Computed values

| compound | symmetry | functional | formation enthalpy [eV atom⁻¹] |
|---|---|---|---|
| neodymium iridium oxide (Nd3IrO7) | P21/c | r²SCAN | -2.81 |
| Mg-Au-In compound MgAu2In | Fm-3m | r²SCAN | -0.41 |
| titanium zinc arsenide (Ti6ZnAs2) | P-62m | r²SCAN | -0.66 |
| europium magnesium osmium hydride (EuMg2OsH8) | P-3m1 | r²SCAN | -0.48 |
| sodium silver lead bromide (NaAgPb2Br6) | R3 | r2SCAN+rVV10 | -1.04 |
| Tl2HgCl4 | Pbam | r2SCAN+rVV10 | -1.06 |
| half-Heusler MnPdSb | - | r²SCAN | -0.48 |
| CaAg3Sn3 | R-3 | r²SCAN | -0.14 |
| Zr-Cu-Al compound Zr2CuAl3 | Cm | r²SCAN | -0.52 |
| Sc4CoPt3 | Pmmm | r²SCAN | -1.08 |
| Na5UO5 | C2/m | r2SCAN+U | -2.35 |
| Ba-Sr-Zn compound Ba2SrZn3 | P4/mmm | r²SCAN | -0.16 |
| Sc3HfZr2 | Pmmn | r²SCAN | 0.07 |
| Mg2Au3Bi | P4/mmm | r²SCAN | -0.36 |
| HfZr5Co6 | Immm | r²SCAN | -0.33 |
| ZnAuF5 | P-1 | r²SCAN | -1.79 |